{"compound": "monoclinic Ca3Zn2Si4", "space_group": "C2/m", "system": "(001) facet, 16.2 Å thick", "method": "r2SCAN", "WF [eV]": 4.22}